Calculations on the reaction HfBr2* + F* + SiBr4(g) → HfBr3* + SiFBr3(g) at a top Hf atom (originally bonded to 6 F) on amorphous HfF4 (1.39 nm² cell) with HSE06-D3(BJ)//r2SCAN+rVV10 (remark: not checked against measurements; a state may be metastable; one site of one small amorphous model) yield a reaction energy of ligand uptake of -0.11 eV.

Calculations on the reaction Ga* + F* + H(Me2amd)(g) → Ga(Me2amd)* + HF(g) (Me2amd = N,N'-dimethylacetamidinate) at a top Ga atom (originally bonded to 5 F) on GaF3(01-12) at its fivefold site (2.01 nm² cell) with r2SCAN+rVV10 (remark: not checked against measurements) yield a reaction energy of ligand uptake of -1.57 eV.